MgY3N (space group Pm-3m, no. 221)
functional: PBEsol
E_form: -0.8 eV per atom

La3LuLi4O4 (space group I4mm)
functional: optPBE-vdW
E_form: -2.0 eV per atom

LiLaScCd (space group F-43m)
functional: PET-OMat-S (machine-learned potential)
E_form: -0.1 eV per atom

TiNbC (space group R-3m, no. 166)
functional: PBEsol
E_form: -0.6 eV per atom

SrGa2Ge2O8 (space group P-3)
functional: SevenNet-l3i5 (machine-learned potential)
E_form: -2.0 eV per atom

CuAl5 (space group I4/mcm, no. 140)
functional: PET-MAD-S 1.6 (machine-learned potential)
E_form: 0.0 eV per atom

MgHf3N4 (space group Pm-3m, no. 221)
functional: r2SCAN
E_form: -1.8 eV per atom

Cu2HOCl (space group P4mm, no. 99)
functional: RPA@r2SCAN
E_form: -0.6 eV per atom

Sc6SbAs2Se3 (space group C2/m)
functional: PBEsol
E_form: -1.5 eV per atom

HgIn4As4S (space group R3m, no. 160)
functional: SevenNet-l3i5+D3(BJ) (machine-learned potential)
E_form: -0.2 eV per atom

TiCo2In (space group Fm-3m)
functional: SevenNet-l3i5 (machine-learned potential)
E_form: -0.3 eV per atom

LaAlO3 (space group Imma)
functional: r2SCAN+rVV10
E_form: -3.7 eV per atom
experiment: La2Al2O6 (R-3c): formation enthalpy -3588 kJ/mol (298 K)

Nb5MoC3N3 (space group P3m1, no. 156)
functional: r2SCAN
E_form: -0.9 eV per atom

Ga5AlN4Sb2 (space group Pmm2, no. 25)
functional: LDA
remark: doubtful: it includes the strain energy of another functional's geometry
E_form: -0.3 eV per atom

Ag2InGaSe4 (space group I-42m)
functional: r2SCAN
E_form: -0.5 eV per atom

TiMoN2 (space group Pnnm, no. 58)
functional: HSE06
remark: doubtful: it includes the strain energy of another functional's geometry
E_form: -1.0 eV per atom